Simulation summary

Task: estimate the HSEsol result for C₁₀H₂F₄O₂Te [P1̄] (remark: doubtful).
Answer: mh* (harmonic average over directions) 5.781 m₀

Q: What does rev-vdW-DF2 give for SnPtS₄ [P3m1] (-1% (0001) biaxial strain)?
A: The mh* (harmonic average over directions) is 1.155 m₀, the strain energy is 2.403 meV atom⁻¹ and the average in-plane stress (tensile positive) is -1.781 GPa.